Computed values

* the aqueous equilibrium [Ru(H2O)6]³⁺ + C10H8N2 ⇌ [Ru(C10H8N2)(H2O)4]³⁺ + 2 H2O, ligand, in any protonation state: 2,2′-bipyridine: PBE0-D3(BJ)/SMD//B3LYP-D4 with no outer waters (remark: the same calculation in ωB97M-V/SMD missed its lab check; the method's mean absolute error on like measurements is 8.8 log units) log K for binding at 25 °C 29.4
* alpha-MoSi2 in I4/mmm, Zr on Mo's site: RPBE (remark: not checked against measurements) trace of the relaxation volume tensor 8.5 Å3, dE_f/dε for biaxial strain in the (001) plane, tension positive -109 meV/%, formation energy change per unit tensile strain under [100] uniaxial stress -41 meV/%